Calculated properties

Task: estimate the r2SCAN with HSE06 band edges result for Hf substituting for Al (HfAl) in sapphire (aluminum(III) oxide) (remark: a charge may not be stable; this method missed its lab check).
Answer: lowest stable charge -2 e

Task: estimate the r2SCAN+rVV10 result for a vacancy of O at the 180° domain wall on (100) in polar orthorhombic (Pca21) Hf0.5Zr0.5O2 (with the tetragonal pattern kept and the polar layers in register, cations ordered in planes that alternate along c, charge +2, defect at (0.25, 0.25, 0.25) of the non-polar parent's cell, 4-fold O site, one defect per 51 Å² of wall, wall moving with oxygen staying in its cation tetrahedron) (remark: not checked against measurements; the periodic cell distorts the wall's potential step; the wall slides freely from some places; the fixed cell favours places midway through a step; depends on the cell's width; uncorrected for its images' field, which can attract the wall).
Answer: highest overall climb for the wall to pass the defect (easier direction) 0.829 eV and highest overall climb for the wall to pass the defect (harder direction) 0.868 eV

Q: What does HSE06 hybrid DFT give for Os substituting for Ga (OsGa) in monoclinic InGaZnO4 (indium gallium zinc oxide) (P2/m, monoclinic) (cation-ordered structure, lowest-energy configuration for each charge state) (remark: the spin is unsure; not checked against measurements)?
A: The change in formation energy at a hydrostatic volume change of -1.5% (charge +1, Fermi level at the valence band top) is 109 meV, the change in formation energy at a hydrostatic volume change of +1.5% (charge +1, Fermi level at the valence band top) is -101 meV, the change in formation energy at -2% biaxial strain in the (001) plane (charge +1, Fermi level at the valence band top) is -33 meV, the change in formation energy at +2% biaxial strain in the (001) plane (charge +1, Fermi level at the valence band top) is 34 meV, the change in formation energy at -1% strain under uniaxial stress along [100] (charge +1, Fermi level at the valence band top) is 2 meV and the change in formation energy at +1% strain under uniaxial stress along [100] (charge +1, Fermi level at the valence band top) is -3 meV.

Task: estimate the HSE06 ΔSCF on r2SCAN+rVV10 geometries result for a C atom (bonded to 3 H and C; one of 2 alike) of intact adsorbed acetylacetone (enol) on bare monoclinic-phase HfO2 (-111) substrate (0.76 nm⁻² coverage) (remark: not checked against measurements; at best metastable, as a reacted form is lower).
Answer: core-level C 1s binding-energy shift (relative to C bonded to 3 H and C in gaseous Hacac, 1.49 Å from its heavy neighbour) -1.20 eV

Task: estimate the scalar-relativistic ωB97M-V result for an isolated neutral Sr–Xe atom pair (lowest-energy state found, with respect to the isolated atoms) (remark: not checked against measurements).
Answer: interaction energy (2.4 Å apart) 3.431 eV, interaction energy (2.6 Å apart) 1.929 eV, interaction energy (2.8 Å apart) 1.122 eV, interaction energy (3 Å apart) 0.680 eV, interaction energy (3.25 Å apart) 0.379 eV and interaction energy (3.5 Å apart) 0.213 eV

Task: estimate the optB88-vdW//r2SCAN+rVV10 result for the reaction MoCl4* + H2 → MoHCl3* + HCl on TiN(111), with a full layer of O in the places of the next N, and H on one O in three, carrying the product of O-H* + MoCl5 → O-MoCl4* + HCl (simulation cell cross-section 0.93 nm²) (remark: not checked against measurements; a higher saddle may lie on the way; an unconfirmed saddle; the precursor's own reaction is doubtful).
Answer: transition-state energy (relative to the separated reactants) 0.96 eV

Task: estimate the B2GP-PLYP-D3(BJ)//ωB97X-D3(BJ) result for gaseous TiCpMe (name: (cyclopentadienyl)(methyl)titanium) (remark: the singlet is spin-contaminated, so the true gap is probably about twice this).
Answer: electronic energy of the singlet relative to the triplet 0.35 eV

Q: What does PBEsol + Landauer transport give for the Σ87 (11 -7 2)[11-2] symmetric tilt grain boundary in bcc Mo (remark: the same calculation in r2SCAN missed its lab check)?
A: The specific resistance is 0.815 fΩ m², the mean electron reflection probability is 50.2 % and the Landauer conductance per area is 0.6153 ×10¹⁵ S/m².

Q: What does CCSD(T)//PBE0-D3(BJ) give for the gas-phase reaction SiH3(NMe2) + H2O → SiH3(OH) + HNMe2 (remark: not checked against measurements)?
A: The reaction enthalpy at 298 K is -34.5 kJ/mol.

Q: What does binary-encounter-Bethe (BEB) theory on Hartree-Fock orbitals with an ωB97M-V threshold give for gaseous MoCl5(AsH3) (name: (arsine)pentachloromolybdenum) (remark: not checked against measurements; its ionization threshold is unsure; Hartree-Fock's electronic state may differ from DFT's)?
A: The electron-impact ionization rate coefficient (Maxwellian electrons, kT = 2 eV) is 4.1e-16 m³/s, the electron-impact ionization rate coefficient (Maxwellian electrons, kT = 3 eV) is 3.9e-15 m³/s, the electron-impact ionization rate coefficient (Maxwellian electrons, kT = 5 eV) is 2.9e-14 m³/s and the electron-impact ionization rate coefficient (Maxwellian electrons, kT = 10 eV) is 1.6e-13 m³/s.

Task: estimate the PBE0-D3(BJ)//ωB97X-D3(BJ) result for CBr2⁺ formation from gas-phase COBr2 (e⁻ + COBr2 → CBr2⁺ + O + 2e⁻) (remark: not checked against measurements).
Answer: thermochemical threshold energy at 0 K 15.95 eV

Q: What does RPBE//rev-vdW-DF2 give for the reaction Ti(CH3C(CH2)CH3)I3* → TiI3* + CH3C(CH2)CH3* on Al-terminated Al3Ti(110) (remark: the saddle has no imaginary mode on a rigid slab)?
A: The activation barrier from the adsorbed reactant is 0.18 eV.

Task: estimate the r2SCAN on HSE06 geometries result for B on Ge's site next to a vacancy of Si in zinc-blende SiGe (F-43m) (an ordered alloy, charge -1, spin 1, about C3v symmetry, nucleus: B with 3 Si at 2.04 Å, part of the defect, 4.22 Å from the atom with the most spin) (remark: the ground state is unsure; in a test radical the isotropic part was over 25% off the all-electron value).
Answer: isotropic ¹¹B hyperfine coupling a 0.00 MHz and axial ¹¹B hyperfine coupling b (A∥ = a + 2b) -0.36 MHz

Q: What does RPBE give for Si3N4 (P63/m) (β-Si3N4-type structure, in tension along [10-10], other stresses relaxed)?
A: The true tensile stress (at 1% tensile strain) is 3.14 GPa, the true tensile stress (at 2.5% tensile strain) is 7.97 GPa, the true tensile stress (at 5% tensile strain) is 16.0 GPa, the true tensile stress (at 7.5% tensile strain) is 24.1 GPa, the true tensile stress (at 10% tensile strain) is 31.8 GPa and the true tensile stress (at 12.5% tensile strain) is 39.0 GPa.

Q: What does optB88-vdW//rev-vdW-DF2 give for the loss of one H atom from adsorbed CH3C(C)OH to the Rh(211) surface, leaving CH2C(C)OH* and H* (remark: not checked against measurements)?
A: The reaction energy (each species adsorbed separately) is -0.32 eV.

Q: What does r2SCAN ΔSCF on r2SCAN+rVV10 geometries give for a C atom (bonded to 3 H and Si; one of 3 alike) of intact adsorbed SiMe3(OH) on Si-terminated bare CoSi2(111) surface (outermost trilayer Si-Co-Si) (0.91 nm⁻² coverage) (remark: its lab check passed, but had no case like this; the hole is probably overscreened in this small cell)?
A: The core-level C 1s binding energy (from the Fermi level, calibrated to one measured line) is 284.57 eV.